DFT results

Compound, Space group, System, Method, Volume [Å³ per atom]
monoclinic Sc₄SbTeSeS, #10, -, DFT-PBEsol, 21.2
trigonal In₄Ag₃Ni₅, #156, +4.5% uniaxial deformation along [11-20], DFT-PBEsol, 15.2
monoclinic MgSr₂GeN, #11, -, HSE12s, 24.6
trigonal Cd₂SrAs₂, #164, +1.6% uniaxial deformation along [0001], TPSS, 26.4
rhombohedral Ga₄PBi₃, #160, -, DFT-r2SCAN, 28.9
monoclinic YbLaH₂O₄, #6, -1.6% biaxial strain parallel to (100), PET-OMat-S (machine-learned potential), 11.8
cubic InCr, #227, -, DFT-r2SCAN, 19.1
orthorhombic PtLa₄O₈, #65, P = 1.5 GPa, PET-OMat-S (machine-learned potential), 14.5
Cu4NiAl5, P4/mmm, -, DFT-PBEsol, 12.6
hexagonal VNb₂Ta₂N₅, #187, -3% biaxial strain parallel to (0001), DFT-r2SCAN, 9.9
orthorhombic Ca₂CdPBi, #36, -0.75% uniaxial deformation along [100], DFT-PBEsol, 26.1
trigonal Sn₃S₂Te₄, #156, +1.5% uniaxial deformation along [11-20], rev-vdW-DF2, 28.6